Simulation summary

Calculations on an In atom (bonded to 5 O; 2.48 Å from the defect) at interstitial H (charge +1; as a hydroxyl; nearest metals In at 2.5 Å, In at 2.7 Å, In at 2.7 Å, Ga at 2.7 Å and Ga at 2.8 Å) in amorphous InGaZnO4 with HSE06 on r2SCAN geometries (remark: such values missed their lab check, which had only other elements; a learned potential made the glass) yield a ¹¹⁵In quadrupolar coupling constant C_Q of -303 MHz.